Calculated properties

Within DFT-r2SCAN, a neutral Pd vacancy (next to 2 Ni and 10 Pd) in Pd7Ni [Fm-3m] (32-atom cell) is found to have a mean outward relaxation of the nearest neighbours around the defect of -0.045 Å and a largest atomic shift in the host crystal of 0.058 Å.